Computed values

* palladium rhodium selenide PdRhSe₃ [R3̄, #148], (101̄0)-oriented surface, 3.7 Å thick: DFT-r2SCAN electron affinity 4.91 eV
* In₄AlP₄Sb [I4̄m2, #119], (1 0 0)-oriented surface, 8.4 Å thick: DFT-HSE06 electron affinity 3.80 eV
* rubidium calcium chloride RbCaCl₃ [I4/mcm, #140], (1 0 0)-oriented surface, 7.4 Å thick: DFT-HSE06 electron affinity 1.75 eV
* strontium calcium zinc phosphide SrCaZnP₂ [Cmc2₁, #36], (0 1 0)-oriented surface, 8.0 Å thick: HSE03 electron affinity 1.70 eV
* WMoS₂Se₂ [C2/m, #12], atomically thin sheet, 2L: r²SCAN+D3(BJ) electron affinity 4.44 eV
* lithium thallium mercury telluride LiTlHgTe₂ [C2/m, #12], (0 0 1)-oriented surface, 9.1 Å thick: rev-vdW-DF2 electron affinity 3.57 eV
* SiGe2N4 [P21/m], (010) surface, 4.5 Å film: DFT-r2SCAN electron affinity 5.37 eV
* ThNCl [P4/nmm, #129], (1 0 1)-oriented surface, 10.5 Å thick: r²SCAN+D3(BJ)-ATM electron affinity 1.40 eV
* Te₂As₂Se, atomically thin sheet: DFT-r2SCAN electron affinity 4.09 eV
* SnGeTe2 [Cm], (010) surface, 4.3 Å film: DFT-r2SCAN electron affinity 3.90 eV
* Cu₂ZrSSeTe [C2/m, #12], (0 0 1)-oriented surface, 21.1 Å thick: r²SCAN+rVV10 electron affinity 3.91 eV
* rubidium calcium bromide Rb₂CaBr₄ [C2/m, #12], (0 1 0)-oriented surface, 10.8 Å thick: HISS electron affinity 1.91 eV
* cesium thallium niobium telluride CsTl₂NbTe₄ [I4̄2m, #121], (1 0 0)-oriented surface, 16.4 Å thick: HISS electron affinity 3.73 eV
* AcOH [F4̄3m, #216], (1 1 0)-oriented surface, 6.2 Å thick: DFT-HSE06 electron affinity 0.80 eV
* MgHgS2 [Pna21], (100) surface, 14.2 Å film: DFT-r2SCAN electron affinity 4.30 eV
* alpha-UO3 [P-3m1], (10-10) surface, 16.3 Å film: DFT-PBEsol electron affinity 5.62 eV
* Ga₂AlBAs₄ [Cm, #8], (0 1 0)-oriented surface, 5.7 Å thick: r²SCAN+rVV10 electron affinity 5.11 eV
* Ag₂TlAsS₄ [I222, #23], (0 1 0)-oriented surface, 10.1 Å thick: rSCAN electron affinity 4.21 eV
* cesium potassium palladium hydride CsKPdH₄ [I4̄m2, #119], (1 0 0)-oriented surface, 15.2 Å thick: AM05 electron affinity 1.50 eV
* lithium zirconium oxide Li₂ZrO₃ [Cmmm, #65], (1 0 0)-oriented surface, 8.4 Å thick: DFT (LDA) electron affinity 1.76 eV
* rubidium telluride Rb₂Te₅ [C2/m, #12], (0 0 1)-oriented surface, 10.2 Å thick: DFT (LDA) electron affinity 2.95 eV
* Ga4AlN2P3 [R3m], (11-20) surface, 3.6 Å film: SCAN+rVV10 electron affinity 3.36 eV
* indium mercury telluride In₆HgTe₄ [P1̄, #2], (1 1 0)-oriented surface, 8.1 Å thick: DFT-HSE06 (remark: doubtful: this k-mesh is coarse for a metal) electron affinity 3.91 eV
* NbSe₂IBr [P1̄, #2], atomically thin sheet, number of layers: 1: rVV10 electron affinity 4.32 eV
* HfSeH₂ [R3̄m, #166], atomically thin sheet, 2L: DFT-PBEsol electron affinity 4.73 eV
* Mg3S2Se [Immm], (100) surface, 9.3 Å film: DFT-r2SCAN electron affinity 3.32 eV
* Ga2AlAsSe3 [Cm], (010) surface, 5.8 Å film: DFT-PBEsol (remark: doubtful: the cell's symmetry or starting geometry may have kept it from a lower structure) electron affinity 4.49 eV
* AsP₃ [Pm, #6], atomically thin sheet, number of layers: 1: rVV10 (remark: doubtful) electron affinity 4.08 eV
* Na3Ca2BiO6 [Fddd], (001) surface, 14.9 Å film: LAK electron affinity 2.30 eV
* barium indium oxide Ba₂In₂O₅ [C2/m, #12], (0 0 1)-oriented surface, 11.9 Å thick: DFT-r2SCAN electron affinity 3.24 eV
* GaAl₂AsSb₂ [Cm, #8], (0 1 0)-oriented surface, 4.2 Å thick: DFT-PBEsol electron affinity 3.79 eV
* BeCN₂, (100) thin film, thickness ≈ 9 Å, indices referred to the ordered cell: DFT-HSE06 electron affinity 1.63 eV